scandium niobate in Pnc2, No. 30
functional: BEEF-vdW
strong optical absorption onset E<sub>onset</sub> at 10 μm⁻¹: 3.755 eV
power reflection coefficient at 589 nm: 18.45 %
refractive index at a wavelength of 589 nm: 2.506
optical constant k at λ = 589 nm: 0.000
refractive index at a wavelength of 193 nm: 1.740
optical constant k at λ = 193 nm: 1.482

InTaO4 in I41md, neutral O vacancy (next to 2 In and 1 Ta), 24-atom cell
functional: PBEsol
strong optical absorption onset E<sub>onset</sub> at 10 μm⁻¹: 2.276 eV
power reflection coefficient at 589 nm: 24.36 %
refractive index at a wavelength of 589 nm: 2.947
optical constant k at λ = 589 nm: 0.071
refractive index at a wavelength of 193 nm: 1.652
optical constant k at λ = 193 nm: 1.514

wurtzite silicon carbide, Ge<sub>Si</sub>, 1-in-24 replacement
functional: PBEsol
strong optical absorption onset E<sub>onset</sub> at 10 μm⁻¹: 4.729 eV
power reflection coefficient at 589 nm: 23.04 %
refractive index at a wavelength of 589 nm: 2.846
optical constant k at λ = 589 nm: 0.000
refractive index at a wavelength of 193 nm: 3.894
optical constant k at λ = 193 nm: 2.811

Mg2Ga4SnGeN8 in Amm2
functional: DD-RSH-CAM
strong optical absorption onset E<sub>onset</sub> at 10 μm⁻¹: 4.046 eV
power reflection coefficient at 589 nm: 15.53 %
refractive index at a wavelength of 589 nm: 2.301
optical constant k at λ = 589 nm: 0.000
refractive index at a wavelength of 193 nm: 2.700
optical constant k at λ = 193 nm: 0.611

Zr4SeS3 in C2
functional: HSE06
strong optical absorption onset E<sub>onset</sub> at 10 μm⁻¹: 0.329 eV
power reflection coefficient at 589 nm: 50.51 %
refractive index at a wavelength of 589 nm: 3.357
optical constant k at λ = 589 nm: 2.854
refractive index at a wavelength of 193 nm: 2.319
optical constant k at λ = 193 nm: 1.752

MgTe in Fm-3m
functional: HSE06
strong optical absorption onset E<sub>onset</sub> at 10 μm⁻¹: 3.086 eV
power reflection coefficient at 589 nm: 25.48 %
refractive index at a wavelength of 589 nm: 3.038
optical constant k at λ = 589 nm: 0.000
refractive index at a wavelength of 193 nm: 1.841
optical constant k at λ = 193 nm: 2.950

tin lead oxide SnPb<sub>5</sub>O<sub>8</sub> in P2/m, No. 10
functional: r2SCAN
strong optical absorption onset E<sub>onset</sub> at 10 μm⁻¹: 2.794 eV
power reflection coefficient at 589 nm: 21.46 %
refractive index at a wavelength of 589 nm: 2.723
optical constant k at λ = 589 nm: 0.093
refractive index at a wavelength of 193 nm: 2.109
optical constant k at λ = 193 nm: 1.582

Hf3ZrO8 in Pm
functional: PBEsol
strong optical absorption onset E<sub>onset</sub> at 10 μm⁻¹: 4.942 eV
power reflection coefficient at 589 nm: 18.54 %
refractive index at a wavelength of 589 nm: 2.513
optical constant k at λ = 589 nm: 0.000
refractive index at a wavelength of 193 nm: 3.294
optical constant k at λ = 193 nm: 1.110

Rb2Tl4TaNbSe8 in P-42m
functional: RS-DDH
strong optical absorption onset E<sub>onset</sub> at 10 μm⁻¹: 3.327 eV
power reflection coefficient at 589 nm: 20.34 %
refractive index at a wavelength of 589 nm: 2.643
optical constant k at λ = 589 nm: 0.000
refractive index at a wavelength of 193 nm: 1.764
optical constant k at λ = 193 nm: 1.885

ordered RbCd<sub>0.5</sub>Zn<sub>0.5</sub>F<sub>3</sub> in Fm-3m, No. 225
functional: r2SCAN-L
strong optical absorption onset E<sub>onset</sub> at 10 μm⁻¹: 5.742 eV
power reflection coefficient at 589 nm: 4.739 %
refractive index at a wavelength of 589 nm: 1.556
optical constant k at λ = 589 nm: 0.000
refractive index at a wavelength of 193 nm: 1.703
optical constant k at λ = 193 nm: 0.615

RaNa<sub>2</sub>SiS<sub>4</sub> in I-42m, No. 121
functional: HSE12s
strong optical absorption onset E<sub>onset</sub> at 10 μm⁻¹: 5.027 eV
power reflection coefficient at 589 nm: 13.35 %
refractive index at a wavelength of 589 nm: 2.152
optical constant k at λ = 589 nm: 0.000
refractive index at a wavelength of 193 nm: 2.617
optical constant k at λ = 193 nm: 1.433

CaSnGeP<sub>2</sub> in R3m, No. 160
functional: r2SCAN+rVV10
strong optical absorption onset E<sub>onset</sub> at 10 μm⁻¹: 0.931 eV
power reflection coefficient at 589 nm: 43.37 %
optical constant k at λ = 589 nm: 1.616
refractive index at a wavelength of 193 nm: 0.638
optical constant k at λ = 193 nm: 2.235